Simulation summary

Formula; Symmetry; System; Method; Remark; Result
Sr3 Zn11; C2/m; -; HSE03; -; near-Fermi-level density of states (DOS, window half-width ≈ 0.4 eV) 0.358 states/eV per atom
CsRbOsO4; I-4; K substituting for Rb, 1 in 4; DFT (PBEsol); -; substitution energy -0.01 eV
TlCuPSe3; P21/c; In substituting for Tl, 1 in 8; DFT (r2SCAN); -; "a-axis length 7.515 Å; unit-cell parameter b 9.393 Å; c 11.40 Å; average nearest-neighbor distance at the doped site 2.932 Å; lattice volume change on a per-atom basis -0.221 %"
O4 Si1 Sr2(001); Fddd; t_film = 12.9 Å; DFT (PBEsol); -; calculated minimum direct band gap 3.641 eV
Bi2 K1 O4 Rb1(100); C2; t_film = 6.5 Å; hybrid DFT (HSE06); -; electron affinity (EA) 1.86 eV
hexagonal InGaO3; -; point defect Mo_Ga, site fraction 1/6; DFT (r2SCAN); doubtful: the moment doesn't fit the electron count, so bands are partly filled on this k-mesh; "net spin magnetisation per cell 2.875 μ_B; maximum spin magnetic moment on a single atom 1.634 μ_B"
As1 Au1 Si1; P1; point defect Bi_Si (site 2 of 2), site fraction 1/12; vdW-DF-C09; doubtful: it includes the strain energy of another functional's geometry; substitution energy 1.32 eV
1T-TaTe2; P-3m1; sheet, 2 layers thick; HSE06+D3(BJ); -; near-Fermi-level density of states (DOS, window half-width ≈ 0.2 eV) 0.492 states/eV per atom
O7 Sc2 Zr2(110); C2/m; t_film = 5.3 Å; DFT (PBEsol); -; ionization energy 6.70 eV
Ru7Rh2Pt; P-6m2; -; DFT (PBEsol); -; "C33 611.2 GPa; C44 125.2 GPa; VRH Poisson's ratio 0.287"
Al5 In1 Rb4; Imm2; -; DFT (r2SCAN); doubtful: the gap is so narrow that the bands may be crossed or inverted; calculated band gap 0.11 eV
Al2 Ti1(001); Pmmn; t_film = 8.4 Å; PET-OMat-S (machine-learned potential); -; surface energy per unit area 1.46 J/m^2
CdSn2O2Br2; -; N substituting for O in a sheet, 10% N; HSE12s; -; ionization energy 6.30 eV
Ca3Sn; P63/m; (10-10) surface, 12.4 Å film; HSEsol; -; calculated band gap 0.00 eV
Cd2 Hg5 S6 Se2 Zn1; P1; -; PBEsol+D3; doubtful: it includes the strain energy of another functional's geometry; E_form -0.44 eV per atom
B2 O6 Pb1 Ra1; R-3; -; hybrid DFT (HSE06); -; "calculated largest gap near E_F 3.582 eV; calculated energy of the lowest unoccupied state relative to the highest occupied state 3.582 eV"